First-principles data

At the DD-r2SCANH with spin-orbit coupling level, KBiSe2 [R-3m] shows a DD-r2SCANH minimum direct gap minus fundamental gap of 0.28 eV. According to DD-r2SCANH with spin-orbit coupling, chalcopyrite AgGaS2 has a DD-r2SCANH minimum direct gap minus fundamental gap of 0.00 eV.